DFT results

Within PBEsol+D3(BJ), a neutral gallium-on-selenium antisite (Ga_Se) (site 2 of 4) in Ga8TeSe4S3 [P3m1] (supercell size: 48 atoms) (remark: doubtful: the moment doesn't fit the electron count, so bands are partly filled on this k-mesh) is found to have a net magnetic moment of the simulation cell (spin only) of 0.631 μB and a maximum site-projected spin moment of 0.078 μB.
Chlorine on the oxygen site (Cl_O) (site 3 of 4) in Cu3Nb2O8 [P-1] (with 12.5% chlorine) was studied in r2SCAN (remark: not the ground state), where its net magnetic moment of the simulation cell (spin only) equals 2 μB and its maximum site-projected spin moment equals 0.595 μB.
A neutral fluorine self-interstitial (F_i) in BiSF [Pnma] (supercell size: 24 atoms) was studied in TASK, where its net magnetic moment of the simulation cell (spin only) equals 1 μB and its maximum site-projected spin moment equals 0.402 μB.
Within PBEsol, nitrogen on the oxygen site (N_O) (next to 4 Mg and 2 Ni) in MgNiO2 [Pmmm] (1 in every 24 substituted) is found to have a net magnetic moment of the simulation cell (spin only) of 1 μB and a maximum site-projected spin moment of 1.372 μB.
Tungsten on the vanadium site (W_V) (site 1 of 4) in V2O3F3 [P1] (1 in every 12 substituted) was studied in SOGGA, where its net magnetic moment of the simulation cell (spin only) equals 7.001 μB and its maximum site-projected spin moment equals 0.941 μB.
Sulfur on the chlorine site (S_Cl) in PbN3Cl [P2_1/m] (1 in every 6 substituted) was studied in LDA (remark: doubtful: the moment doesn't fit the electron count, so bands are partly filled on this k-mesh), where its net magnetic moment of the simulation cell (spin only) equals 0.504 μB and its maximum site-projected spin moment equals 0.198 μB.
Silicon on the antimony site (Si_Sb) in Al5NAs3Sb [P1] (1 in every 4 substituted) was studied in AM05 (remark: doubtful), where its net magnetic moment of the simulation cell (spin only) equals 0.298 μB and its maximum site-projected spin moment equals 0.028 μB.
A neutral Mo vacancy (site 2 of 2) in Mo3VSe8 [P-6m2] (36-atom cell) was studied in HSE06 (remark: doubtful), where its net magnetic moment of the simulation cell (spin only) equals 6.767 μB.